HSE06 on r²SCAN geometries predicts that an O atom (bonded to 3 Ga at 1.86 to 1.88 Å) in amorphous InGaZnO<sub>4</sub> cooled from the melt at 3 K/ps (sample 3, generated by quenching, no defect introduced) (remark: such values missed their lab check; a learned potential made the glass) has a quadrupole coupling C_Q of ¹⁷O of 6.57 MHz.